When PbZnTe₂ (space group P4/mmm) is calculated with PET-OMat-S (machine-learned potential), the formation energy is 0.01 eV per atom.